We ran GGA-PBE on Ge2BiGa3S8 in C222 (on the lattice of Ge2BiSb3S8) and found that its mean distance to the nearest neighbour is 2.454 Å and its mean distance from the Ga site to its 6 nearest neighbours is 2.619 Å. When Ti2TaW3 in P3m1 (+1.6% biaxial strain in the (0001) plane, other dimensions held) is calculated with r²SCAN, the mean distance to the nearest neighbour is 2.766 Å, the shortest distance from Ta to its first shell of neighbours is 2.768 Å and the longest distance from Ta to its first shell of neighbours is 3.310 Å. When trigonal Ga4SeS3 in P3m1 (+2.4% uniaxial strain along [1-100], other dimensions held) is calculated with PBE+D3(BJ), the mean distance to the nearest neighbour is 2.396 Å, the shortest distance from Se to its first shell of neighbours is 2.456 Å and the longest distance from Se to its first shell of neighbours is 2.465 Å. We ran GGA-PBEsol on oP10-FeB4 (-2.4% biaxial strain in the (100) plane, other dimensions held) and found that its mean distance to the nearest neighbour is 1.731 Å, its shortest distance from Fe to its first shell of neighbours is 1.962 Å and its longest distance from Fe to its first shell of neighbours is 2.218 Å. We ran GGA-PBEsol on orthorhombic Ga2Zn3Pt3 in Pmm2 (on the lattice of Pt3Zn3Sn2) and found that its mean distance to the nearest neighbour is 2.615 Å and its mean distance from the Ga site to its first shell of neighbours is 2.892 Å. We ran GGA-PBEsol on a 2D slab of InBiSe2Te and found that its mean distance to the nearest neighbour is 2.808 Å, its height between the outermost atoms is 7.113 Å, its lattice constant a is 4.084 Å, its lattice constant b is 7.129 Å and its mean distance from the In site to its 6 nearest neighbours is 2.912 Å. When AuHgSn8 in C222 (+1.6% uniaxial strain along [100], other dimensions held) is calculated with GGA-PBE, the mean distance to the nearest neighbour is 2.941 Å, the shortest distance from Hg to its first shell of neighbours is 3.026 Å and the longest distance from Hg to its first shell of neighbours is 3.119 Å. When LiNbO2S in Cc (+2.25% biaxial strain in the (001) plane, other dimensions held) is calculated with GGA-PBEsol, the mean distance to the nearest neighbour is 2.015 Å, the shortest distance from Nb to its first shell of neighbours is 1.837 Å and the longest distance from Nb to its first shell of neighbours is 2.222 Å. When rhombohedral Al2NaAs2 in R-3m (on the lattice of NaSn2As2) is calculated with rev-vdW-DF2, the mean distance to the nearest neighbour is 2.663 Å and the mean distance from the Al site to its 3 nearest neighbours is 2.502 Å. We ran GGA-PBE on Ga4PAs2Sb in Pm (on the lattice of In4PAs2Sb) and found that its mean distance to the nearest neighbour is 2.646 Å and its mean distance from the Ga site to its 4 nearest neighbours is 2.705 Å. We ran GGA-PBEsol on MnCo2 in P-3m1 (+2% uniaxial strain along [1-100], other dimensions held) and found that its mean distance to the nearest neighbour is 2.414 Å, its shortest distance from Co to its first shell of neighbours is 2.414 Å and its longest distance from Co to its first shell of neighbours is 2.498 Å. We ran GGA-PBEsol on orthorhombic W2O3Se3 in Cmmm (on the lattice of W2O3S3) and found that its mean distance to the nearest neighbour is 2.051 Å and its mean distance from the Se site to its 2 nearest neighbours is 2.364 Å. When InAlPAs in P3m1 (+1% biaxial strain in the (0001) plane, other dimensions held) is calculated with GGA-PBEsol, the mean distance to the nearest neighbour is 2.449 Å, the shortest distance from In to its first shell of neighbours is 2.540 Å and the longest distance from In to its first shell of neighbours is 2.646 Å. When monoclinic Al5InN6 in Cm (+2.4% biaxial strain in the (100) plane, other dimensions held) is calculated with r²SCAN, the mean distance to the nearest neighbour is 1.930 Å, the shortest distance from In to its first shell of neighbours is 2.116 Å and the longest distance from In to its first shell of neighbours is 2.155 Å. When rhombohedral Nb3Ti2N5 in R-3m (+1% biaxial strain in the (11-20) plane, other dimensions held) is calculated with GGA-PBE, the mean distance to the nearest neighbour is 2.169 Å, the shortest distance from N to its first shell of neighbours is 2.128 Å and the longest distance from N to its first shell of neighbours is 2.236 Å. We ran GGA-PBE on rhombohedral Co8Ge5Si3 in R3 (+4.5% shear strain between [0001] and [1-100]) and found that its mean distance to the nearest neighbour is 2.338 Å, its shortest distance from Ge to its first shell of neighbours is 2.334 Å and its longest distance from Ge to its first shell of neighbours is 2.893 Å. When B20 NiSi in P213 (+4.5% uniaxial strain along [110], other dimensions held) is calculated with GGA-PBE, the mean distance to the nearest neighbour is 2.392 Å, the shortest distance from Si to its first shell of neighbours is 2.371 Å and the longest distance from Si to its first shell of neighbours is 2.511 Å. When monoclinic Ge2Bi2Te5 in Cm (-3% uniaxial strain along [010], other dimensions held) is calculated with GGA-PBEsol, the mean distance to the nearest neighbour is 2.857 Å, the shortest distance from Te to its first shell of neighbours is 2.742 Å and the longest distance from Te to its first shell of neighbours is 3.292 Å. We ran r²SCAN on trigonal HgMg3S4 in P3m1 (on the lattice of Cd3HgS4) and found that its mean distance to the nearest neighbour is 2.541 Å and its mean distance from the Mg site to its 4 nearest neighbours is 2.534 Å. When a 2D slab of CoCl2 (-0.75% uniaxial strain along a shortest lattice vector) is calculated with GGA-PBEsol, the mean distance to the nearest neighbour is 2.381 Å, the height between the outermost atoms is 2.670 Å, the shortest distance from Co to its first shell of neighbours is 2.381 Å, the longest distance from Co to its first shell of neighbours is 2.389 Å and the transverse strain in the plane is 0.578 %. We ran r²SCAN on InNb2C MAX phase (+1.5% biaxial strain in the (11-20) plane, other dimensions held) and found that its mean distance to the nearest neighbour is 2.420 Å, its shortest distance from In to its first shell of neighbours is 3.089 Å and its longest distance from In to its first shell of neighbours is 3.218 Å. We ran GGA-PBE on CdZnSe2 in P3m1 (on the lattice of CdZnS2) and found that its mean distance to the nearest neighbour is 2.423 Å and its mean distance from the Se site to its 4 nearest neighbours is 2.470 Å. When trigonal Zn5MgO6 in P3m1 (+3% uniaxial strain along [1-100], other dimensions held) is calculated with GGA-PBEsol, the mean distance to the nearest neighbour is 1.994 Å, the shortest distance from Mg to its first shell of neighbours is 1.983 Å and the longest distance from Mg to its first shell of neighbours is 2.004 Å. We ran GGA-PBE on trigonal VNb3C2 in P3m1 (+3% shear strain between [1-100] and [11-20]) and found that its mean distance to the nearest neighbour is 2.125 Å, its shortest distance from Nb to its first shell of neighbours is 2.161 Å and its longest distance from Nb to its first shell of neighbours is 2.215 Å. When ice VIII (H2O) (+1.8% shear strain between [110] and [001]) is calculated with PBE+D3(BJ), the mean distance to the nearest neighbour is 0.991 Å, the shortest distance from H to its first shell of neighbours is 0.990 Å and the longest distance from H to its first shell of neighbours is 0.992 Å. When CdZnW2O8 in P2 (+3% biaxial strain in the (100) plane, other dimensions held) is calculated with GGA-PBEsol, the mean distance to the nearest neighbour is 1.906 Å, the shortest distance from O to its first shell of neighbours is 1.796 Å and the longest distance from O to its first shell of neighbours is 2.435 Å. When tetragonal AlRuTaTi in P4mm (on the lattice of TiTaRuCo) is calculated with r²SCAN, the mean distance to the nearest neighbour is 2.617 Å and the mean distance from the Al site to its 14 nearest neighbours is 2.858 Å. When Ba2ZnAsBi in Ima2 (+2.4% uniaxial strain along [100], other dimensions held) is calculated with GGA-PBE, the mean distance to the nearest neighbour is 2.985 Å, the shortest distance from Bi to its first shell of neighbours is 2.927 Å and the longest distance from Bi to its first shell of neighbours is 2.927 Å. We ran GGA-PBEsol on tetragonal HfO2 in P4_2/mnm (on the lattice of RuO2) and found that its mean distance to the nearest neighbour is 1.927 Å and its mean distance from the Hf site to its 6 nearest neighbours is 1.957 Å. We ran GGA-PBEsol on trigonal SnCdAu3 in P3m1 (+3.6% shear strain between [11-20] and [0001]) and found that its mean distance to the nearest neighbour is 2.763 Å. We ran GGA-PBEsol on tetragonal V2O2Se in I4_1md (on the lattice of V2O2Te) and found that its mean distance to the nearest neighbour is 1.982 Å and its mean distance from the Se site to its 2 nearest neighbours is 2.399 Å. When trigonal SnZrHfS6 in P3m1 (+2% biaxial strain in the (0001) plane, other dimensions held) is calculated with PBE+D3(BJ), the mean distance to the nearest neighbour is 2.575 Å, the shortest distance from Zr to its first shell of neighbours is 2.572 Å and the longest distance from Zr to its first shell of neighbours is 2.573 Å.